First-principles data

Within PBE, TaIrS4 (space group Pmn21, No. 31) (+1.6% biaxial strain in the (001) plane, other dimensions held) is found to have a calculated band gap of 0.3 eV.

ZrTi3O8 (space group P1) (-0.5% biaxial strain in the (001) plane) was studied in LDA, where its calculated band gap equals 2.2 eV.

Within PBE+D3(BJ), AlCu2InO4 (space group P-3m1) (-1.6% biaxial strain in the (0001) plane) is found to have a calculated band gap of 0.6 eV.

Within HSE06@PBE, In3Al2GaP3As3 (space group Cm, No. 8) (-3% uniaxial strain along [001], other dimensions held) is found to have a calculated band gap of 1.9 eV.

Within GW (G0W0 from PBE), WSeTe (space group P-3m1, No. 164) is found to have a calculated band gap of 1.0 eV.

Within PBEsol, WTa5Cr2N8 (space group Cm, No. 8) (on the lattice of WMo5Cr2N8) is found to have a calculated band gap of 0.0 eV.

A 2D slab of LiSbBr4 was studied in LDA, where its calculated band gap equals 1.9 eV.

Within optB86b-vdW, Cd6B2C3O3 (space group Pmm2, No. 25) is found to have a calculated band gap of 0.0 eV.

Within PBE, a sheet of SnCdTe2 is found to have a calculated band gap of 0.0 eV.

Within LDA, CaCu2O2 (space group I41/amd) (+1.6% uniaxial strain along [110], other dimensions held) is found to have a calculated band gap of 1.3 eV.

Within PBE+SOC, Ti2PdAu (space group Pmm2) (-0.75% uniaxial strain along [001]) is found to have a calculated band gap of 0.0 eV.

TaSbO5 (space group Pm, No. 6) was studied in GW (G0W0 from PBE), where its calculated band gap equals 3.0 eV.